{"formula": "OH- and NH-covered beta-phase Si3N4(0001) (6.0 and 6.0 per nm², respectively)", "case": "N atom (in C8H25HfN4; bonded to 2 C and Hf; one of 3 alike) of reacted Hf(NMe2)4 (turned into C8H25HfN4 (with H from the slab, on O)), adsorbate coverage of 0.67 per nm²", "xc": "r2SCAN ΔSCF on r2SCAN+rVV10 geometries", "remark": "its lab check passed, but had no case like this; the surface is metastable, as it has a lower form; other products may be lower", "N 1s XPS binding energy referred to the vacuum level of the surface before adsorption and calibrated to a single measured peak [eV]": 402.85, "N 1s core-level shift with respect to the substrate line [eV]": 0.03, "initial-state contribution to the N 1s core-level shift relative to the substrate peak [eV]": -0.32, "final-state contribution to the N 1s core-level shift relative to the substrate peak [eV]": 0.35}
{"formula": "clean NiSi(010) slab (Miller indices referred to the Pnma cell with b shortest)", "case": "N atom (bonded to 3 Si, and to Si of the surface) of intact adsorbed trisilylamine, adsorbate coverage of 0.89 per nm²", "xc": "RPBE ΔSCF on r2SCAN+rVV10 geometries", "remark": "its lab check passed, but had no case like this; the thin slab distorts; the surface is metastable, as it has a lower form; partly dissociated, with a bond stretched by over 18%; at best metastable, as a reacted form is lower", "binding energy Eb of the nitrogen 1s level with respect to the Fermi energy after calibration to one experimental line [eV]": 398.57}
{"formula": "Ir(111), with a quarter layer of O in fcc hollows (2×2)", "case": "N atom (bonded to O of the surface) of reacted NF3 (split into NO (with O from the slab, with no bond to the surface) and 3 × F (on Ir)), coverage 0.98 per nm²", "xc": "PBEsol ΔSCF on r2SCAN+rVV10 geometries", "remark": "its lab check passed, but had no case like this; other products may be lower", "binding energy Eb of the nitrogen 1s level with respect to the Fermi energy after calibration to one experimental line [eV]": 400.71}
{"formula": "Si(111) slab with every first-layer Si singly terminated by H", "case": "N atom (in C9H24HfN3; bonded to 2 C and Hf; one of 3 alike) of the adsorbed product of the step Si-H* + Hf(NEtMe)4 → Si-Hf(NEtMe)3* + HNEtMe, adsorbate coverage of 0.87 per nm²", "xc": "r2SCAN ΔSCF on r2SCAN+rVV10 geometries", "remark": "its lab check passed, but had no case like this; the product may have lower forms", "N 1s XPS binding energy referred to the vacuum level of the surface before adsorption and calibrated to a single measured peak [eV]": 402.97}
{"formula": "low-cristobalite SiO2 (101) facet terminated by single silanols at 4.9/nm²", "case": "N atom (in Cl2H3HfN2; bonded to H, N and Hf; accepting an H bond from O) of the adsorbed product of the step O-HfCl3* + N2H4 → O-HfCl2(NHNH2)* + HCl (earlier: HfCl4 binds at O-H and loses Cl as HCl), adsorbate coverage of 0.61 per nm²", "xc": "r2SCAN ΔSCF on r2SCAN+rVV10 geometries", "remark": "its lab check passed, but had no case like this; the product may have lower forms", "N 1s XPS binding energy referred to the vacuum level of the surface before adsorption and calibrated to a single measured peak [eV]": 404.65}
{"formula": "bare Rh(111)", "case": "N atom (in C6H18N3Sn; bonded to 2 C and Sn, and to Rh of the surface; one of 2 alike) of reacted Sn(NMe2)4 (split into C6H18N3Sn (on Rh) and C2H6N (on Rh)), coverage 1.01 per nm²", "xc": "PBEsol ΔSCF on r2SCAN+rVV10 geometries", "remark": "its lab check passed, but had no case like this; other products may be lower", "binding energy Eb of the nitrogen 1s level with respect to the Fermi energy after calibration to one experimental line [eV]": 398.51}
{"formula": "bare TiN(100)", "case": "surface N atom (bonded to 5 Ti, and to N of the adsorbate; level with the adsorbate-free surface's top heavy atom) beside reacted NF3 (split into N (on N and Ti) and 3 × F (on Ti)), coverage 0.86 per nm²", "xc": "r2SCAN ΔSCF on r2SCAN+rVV10 geometries", "remark": "its lab check passed, but had no case like this; other products may be lower", "binding energy Eb of the nitrogen 1s level with respect to the Fermi energy after calibration to one experimental line [eV]": 398.26, "N 1s core-level shift with respect to the substrate line [eV]": 1.05, "initial-state contribution to the N 1s core-level shift relative to the substrate peak [eV]": 0.99, "final-state contribution to the N 1s core-level shift relative to the substrate peak [eV]": 0.06}
{"formula": "hydroxylated monoclinic HfO2(-111), with 2.3 terminal OH and 2.3 bridging OH per nm²", "case": "N atom (bonded to 2 C and Hf; one of 2 alike) of intact adsorbed Hf(NMe2)4, coverage 0.76 per nm²", "xc": "r2SCAN ΔSCF on r2SCAN+rVV10 geometries", "remark": "its lab check passed, but had no case like this; at best metastable, as a reacted form is lower", "N 1s XPS binding energy referred to the vacuum level of the surface before adsorption and calibrated to a single measured peak [eV]": 402.62}